1. α-Al2O3 (R-3c), F on O's site next to Hf on Al's site, charge +1, spin 1/2, about C1 symmetry, nucleus: O with 4 Al at 1.83 to 2.01 Å, 3.48 Å from the atom with the most spin: HSE06 net p spin on the atom (in its PAW sphere) 0.006 electrons
2. β-gallium oxide, O–H complex (O_{i}–H_{i}), net spin 1 μB at charge 0 and 0 μB at charge -1, in a metastable form at charge -1: DD-r2SCAN + one-dimensional multiphonon theory with HSE06 coupling (remark: one charge is never the lowest (negative U); depends on where the coupling is taken; such values missed their lab check badly, and real capture can be far faster) direct multiphonon capture cross-section at 300 K (electron capture at charge 0) 3.7e-16 cm²
3. perovskite SrZrO3 with 1 La for Sr and 1 Li for Sr in 8 formula units, lowest arrangement found, stress-free, space group Pm, pseudocubic axes a ≤ b ≤ c, single domain at 0 K and fixed strain: r2SCAN+rVV10 with PBEsol's Born charges and ε∞ (remark: not checked against measurements; the cell is polar, so this may be a frozen ferroelectric's response) permittivity between fields of ±1 MV/cm (along a) 36.9, polarization induced by 1 MV/cm (along a, in the stiffer sense) 3.11 μC/cm², energy density stored at 1 MV/cm (along a, in the stiffer sense) 1.54 J/cm³, polarization induced by 1 MV/cm (along a, in the softer sense) 3.24 μC/cm², energy density stored at 1 MV/cm (along a, in the softer sense) 1.63 J/cm³
4. amorphous Ga-Zn oxide (Ga:Zn = 1:2), O atom (neighbours Zn at 1.94 Å (which has 4 O), Zn at 1.95 Å (4 O), Zn at 1.96 Å (4 O), Zn at 2.10 Å (5 O)), defect-free, quenched sample 3, 1 eV broadening, energy scale calibrated to ZnO's measured peak: LAK with a full core hole on r2SCAN geometries (remark: not checked against measurements; a learned potential made the glass) peak cross-section of the O K-edge absorption (1st of 2 peaks) 1.13 Mb, peak cross-section of the O K-edge absorption (2nd of 2 peaks) 0.42 Mb